ordered HfNbSe$_{0.5}$S$_{1.5}$Te$_{2}$ (space group P1) | vdW-DF3-opt1 | theoretical band gap 0.0 eV
La$_{2}$PtCuGe$_{4}$ (space group Amm2) | HSE06 | theoretical band gap 0.0 eV
Pd$_{3}$In(100) surface (space group Pmmn), 4.6-Å-thick slab | HSE06 | theoretical band gap 0.0 eV
HfZrSn (space group Pnma), (100) surface, 11.7 Å film | HISS+SOC | theoretical band gap 0.0 eV
BaIrCu(100) surface (space group C2/m), 5.3-Å-thick slab | PBEsol | theoretical band gap 0.0 eV
Ca$_{3}$RhIn$_{3}$Ge$_{2}$, film, in (10$\bar{1}$0) orientation,, ca. 13 Å thick, in the ordered crystal's own setting | PBEsol | theoretical band gap 0.0 eV
Sc$_{2}$Co$_{2}$Zn(100) surface (space group Immm), 7.9-Å-thick slab | HSE06 | theoretical band gap 0.0 eV
HfTiAuCu (space group P4mm) | HISS | theoretical band gap 0.0 eV
TiAuAl(110) surface (space group I4mm), 4.1-Å-thick slab | HSE06 | theoretical band gap 0.0 eV
MoIr$_{3}$Al$_{2}$(110) surface (space group P4/mmm), 12.2-Å-thick slab | HSE06 | theoretical band gap 0.0 eV
Fe$_{2}$PdNi$_{6}$, film, in (001) orientation,, approximately 7 Å thick, indexed in the ordered unit cell, with Pt on the outermost Ni sites | HSE06 | theoretical band gap 0.0 eV
Ti$_{2}$Ru$_{3}$BiAs (space group Cm) | HSE06 | theoretical band gap 0.8 eV
SrCoSi(100) surface (space group P4/nmm), 5.8-Å-thick slab | HSEsol | theoretical band gap 0.0 eV
Y$_{2}$NiP(010) surface (space group Amm2), 11.6-Å-thick slab | WC | theoretical band gap 0.0 eV
ZrTa8Nb2, (001) film, about 7 Å thick (on the ordered crystal's own axes), with Hf for the outermost Ta | HSE06 | theoretical band gap 0.0 eV
NbAu$_{4}$(101) surface (space group I4/mmm), 8.6-Å-thick slab | HSEsol | theoretical band gap 0.0 eV